Calculated properties

We ran DFT (PBEsol) on BaSnF6 in R-3m (+2% uniaxial strain along [11-20], other dimensions held) and found that its energy relative to the unstrained cell is 1.435 meV/atom and its uniaxial stress, positive in tension is 1.445 GPa. When LuScSi2O7 in C2 is calculated with DFT (r2SCAN), the lowest optical phonon at the zone centre (negative if imaginary) is 118.6 cm⁻¹, the mean electronic relative permittivity is 3.228 and the long-wavelength refractive index (mean over directions) is 1.797. We ran DFT (PBEsol) on NaLi2WO3F3 in R3 and found that its volume is 11.3 Å³/atom. We ran DFT (r2SCAN) on AuCdAlS3 in Cm and found that its formation energy is -0.74 eV/atom.